Calculated properties

[r²SCAN, from the Fermi surface] tetragonal SrCu4As3 (space group P4/mmm, No. 123): average plasma frequency ω_p = 3.86 eV
[r²SCAN, from the Fermi surface] Cu2Si2As3P (space group Cmm2): average plasma frequency ω_p = 3.67 eV
[r²SCAN, from the Fermi surface] WC-type HfS (space group P-6m2, No. 187): average plasma frequency ω_p = 1.03 eV
[r²SCAN, from the Fermi surface] tetragonal Sm5Ir3 (space group P4/ncc, No. 130): average plasma frequency ω_p = 1.58 eV
[r²SCAN, from the Fermi surface] hexagonal V3C2P (space group P6_3/mmc, No. 194): average plasma frequency ω_p = 4.47 eV
[r²SCAN, from the Fermi surface] rock salt YS: average plasma frequency ω_p = 6.93 eV
[r²SCAN, from the Fermi surface] LaMgSb2 (space group Pbcm): average plasma frequency ω_p = 3.03 eV
[r²SCAN, from the Fermi surface] hexagonal Sc4Zr5 (space group P6/mmm, No. 191): average plasma frequency ω_p = 2.17 eV
[r²SCAN, from the Fermi surface] Sc2AsSe (space group P4/mmm): average plasma frequency ω_p = 4.63 eV
[r²SCAN, from the Fermi surface] orthorhombic Ir4Si3As (space group Cmc2_1, No. 36): average plasma frequency ω_p = 3.34 eV
[r²SCAN, from the Fermi surface] orthorhombic HoCoSi (space group Pnma, No. 62): average plasma frequency ω_p = 2.23 eV
[r²SCAN, from the Fermi surface] cubic PtZn4 (space group Im-3m, No. 229): average plasma frequency ω_p = 1.22 eV
[r²SCAN+rVV10, from the Fermi surface] ScTe (space group P63/mmc): average plasma frequency ω_p = 2.33 eV
[r²SCAN+rVV10, from the Fermi surface] In3Te2Se2 (space group C2/m): average plasma frequency ω_p = 3.46 eV
[r²SCAN+rVV10, from the Fermi surface] CdIn (space group P4/nmm): average plasma frequency ω_p = 8.97 eV
[r²SCAN, from the Fermi surface] tetragonal Cu6Zn6Ge (space group I4/mmm, No. 139): average plasma frequency ω_p = 7.46 eV